Task: estimate the r²SCAN result for Mn6Al11Tl in C2/m (small pair separation) (remark: not the ground state).
Answer: d_min(Tl–Tl) 2.840 Å